substitutional Co at the Al site of the Σ5 (310)[001] symmetric tilt grain boundary in CsCl-type IrAl, one segregated atom for every 0.85 nm² of boundary
functional: DFT (r2SCAN)
remark: not checked against measurements
E_seg,min (from a substitutional site in bulk IrAl, negative if bound): -0.09 eV

H2O2 on fluorinated cubic bixbyite Y2O3(111) with F_br at 3.1 nm⁻², molecular adsorbate, areal density 0.52 nm⁻²
functional: r2SCAN+rVV10
remark: at best metastable, as a reacted form is lower in r2SCAN+rVV10
E_def,surf: 0.12 eV
E_def(adsorbate): 0.07 eV
interaction energy between the distorted adsorbate and distorted surface: -1.55 eV
non-local van der Waals contribution to the adsorption energy: -0.15 eV
ZPE change on adsorption: 0.07 eV
highest harmonic vibrational frequency of the adsorbate: 3324 cm^-1

gaseous Sb(NEtMe)2(OH), name: bis(ethylmethylamido)(hydroxo)antimony
functional: ωB97X-D3(BJ)
shortest distance from the central antimony atom to a ligand nitrogen atom: 1.992 Å
longest center-to-ligand Sb–N distance: 2.027 Å
interatomic distance d(Sb-O): 1.964 Å
nitrogen–antimony–nitrogen angle: 93 °
N-Sb-O bond angle (min.): 92 °
maximum N-Sb-O angle: 103 °

clean rutile TiO2(110), ordered monolayer of the sulfonic acid C12H26O3S (R-SO3H → RSO3* + H*, R = dodecyl, H* on a surface anion)
functional: rev-vdW-DF2
remark: not checked against measurements; sensitive to the slab's thickness; a small difference, which magnifies errors; at one density or more, not every molecule is bonded to the surface; at one density or more, protons moved, so the layer isn't quite the equation's product
grafting energy per additional molecule between grafting densities of 3.49 and 5.23 nm⁻² (negative = favourable): -1.5 eV